Simulation summary

At the r²SCANh level, TiAu2F6 (P-31m) shows a calculated bandgap of 1.8 eV. According to PBEsol, NiRu3Mo2 (P3m1) (remark: without LO-TO splitting) has a highest phonon wavenumber at q = 0 (without LO–TO splitting) of 257 cm-1. According to MACE-MPA-0 (machine-learned potential), AlSiP (Cm) has a volume of 21 Å3/atom. According to r²SCAN+rVV10, CuNiRuTa (Pmmm) has a ΔHf of -0.2 eV/atom.